orthorhombic intermetallic Pt$_6$Ni$_5$Zn (Immm), (001) face, slab thickness = 11.4 Å | r2SCAN | density of states within about 0.2 eV of the Fermi energy 0.978 states/eV per atom | spin polarization around the Fermi energy -57.50 % | highest spin magnetic moment among all atomic sites 1.075 Bohr magnetons
tetragonal intermetallic Ag$_4$CuIn (P4/mmm), (110) face, slab thickness = 8.4 Å | LDA | density of states within about 0.2 eV of the Fermi energy 0.419 states/eV per atom
tetragonal intermetallic MgScNi (P4/mmm) | HSE06 | density of states within about 0.2 eV of the Fermi energy 0.494 states/eV per atom
cubic LiBa$_2$RuO$_6$ (lithium barium ruthenium oxide) (Fm$\bar{3}$m), (110) face, slab thickness = 5.6 Å | PBEsol | density of states within about 0.2 eV of the Fermi energy 0.336 states/eV per atom | spin polarization around the Fermi energy 59.76 % | highest spin magnetic moment among all atomic sites 0.449 Bohr magnetons
intermetallic Pt$_2$Pd$_3$Zn$_2$, (100)-oriented film, thickness: approx. 13 Å, indexing: ordered cell, substitution: Ni for outermost Pd | r2SCAN | density of states within about 0.2 eV of the Fermi energy 0.616 states/eV per atom | spin polarization around the Fermi energy -25.19 % | highest spin magnetic moment among all atomic sites 0.996 Bohr magnetons
orthorhombic intermetallic Ca$_3$Ag$_2$Zn (Cmmm), (100) face, slab thickness = 12.8 Å | PBEsol | density of states within about 0.2 eV of the Fermi energy 0.831 states/eV per atom
tetragonal intermetallic Ta$_2$Sn (I4/mmm), (101) face, slab thickness = 9.8 Å | r2SCAN+SOC | density of states within about 0.2 eV of the Fermi energy 0.820 states/eV per atom
orthorhombic intermetallic Ta$_3$WMo$_2$ (Cmmm), (100) face, slab thickness = 9.2 Å | r2SCAN (remark: doubtful) | density of states within about 0.2 eV of the Fermi energy 0.807 states/eV per atom
BaInP (barium indium phosphide), (100)-oriented film, thickness t ≈ 8 Å (ordered-cell indices) | HSEsol (remark: doubtful) | density of states within about 0.2 eV of the Fermi energy 0.236 states/eV per atom
tetragonal intermetallic Ba$_2$SrZn (P4mm), (110) face, slab thickness = 5.7 Å | r2SCAN | density of states within about 0.2 eV of the Fermi energy 1.264 states/eV per atom
trigonal intermetallic Fe$_5$Sn (P$\bar{3}$m1), (10$\bar{1}$0) face, slab thickness = 10.6 Å | PBEsol | density of states within about 0.2 eV of the Fermi energy 0.850 states/eV per atom | spin polarization around the Fermi energy -32.44 % | highest spin magnetic moment among all atomic sites 2.524 Bohr magnetons
tetragonal Ag$_4$Si (silver silicide) (P$\bar{4}$2$_1$c), (001) face, slab thickness = 8.6 Å | r2SCAN | density of states within about 0.2 eV of the Fermi energy 0.316 states/eV per atom
cubic intermetallic ScPtPdIn (F$\bar{4}$3m), (110) face, slab thickness = 4.6 Å | r2SCAN (remark: doubtful) | density of states within about 0.2 eV of the Fermi energy 0.538 states/eV per atom
CrMnAl2, (110) film, about 10 Å thick, with Ga for the outermost Al | r2SCAN (remark: doubtful) | density of states within about 0.2 eV of the Fermi energy 0.467 states/eV per atom | spin polarization around the Fermi energy 27.10 % | highest spin magnetic moment among all atomic sites 2.803 Bohr magnetons
tetragonal intermetallic Ti$_2$WRh (P4/mmm), (110) face, slab thickness = 6.6 Å | r2SCAN+rVV10 | density of states within about 0.2 eV of the Fermi energy 1.178 states/eV per atom
TaAs$_2$ (tantalum arsenide), (101)-oriented film, around 10 Å in thickness | r2SCAN | density of states within about 0.2 eV of the Fermi energy 0.418 states/eV per atom
rhombohedral Sc$_2$Ag$_2$C (scandium silver carbide) (R$\bar{3}$m), (10$\bar{1}$1) face, slab thickness = 11.2 Å | LDA | density of states within about 0.2 eV of the Fermi energy 0.615 states/eV per atom
cubic intermetallic ScTiIrNi (F$\bar{4}$3m), (110) face, slab thickness = 10.9 Å | rMS-RPBEl | density of states within about 0.2 eV of the Fermi energy 0.750 states/eV per atom
1T-PdSe$_2$ | r2SCAN | density of states within about 0.2 eV of the Fermi energy 0.377 states/eV per atom | ⟨v$_F$⟩ 4.976 10⁵ m/s
rhombohedral AuSb (gold antimonide) (R$\bar{3}$m) | MVS | density of states within about 0.2 eV of the Fermi energy 0.428 states/eV per atom | ⟨v$_F$⟩ 9.850 10⁵ m/s
Gd2AgZn (P4/mmm), (110) surface, 10.1 Å film | HISS | density of states within about 0.2 eV of the Fermi energy 0.666 states/eV per atom | spin polarization around the Fermi energy 24.48 % | highest spin magnetic moment among all atomic sites 7.377 Bohr magnetons
NiAgIn2 (Imm2), (010) surface, 10.8 Å film | HSE06 (remark: doubtful: the cell's symmetry or starting geometry may have kept it from a lower structure) | density of states within about 0.2 eV of the Fermi energy 0.334 states/eV per atom
orthorhombic ScGe (scandium germanide) (Pnma), (001) face, slab thickness = 10.8 Å | PBEsol | density of states within about 0.2 eV of the Fermi energy 0.765 states/eV per atom
SrPt2InSb (P21/m), (100) surface, 9.4 Å film | PBEsol | density of states within about 0.2 eV of the Fermi energy 0.483 states/eV per atom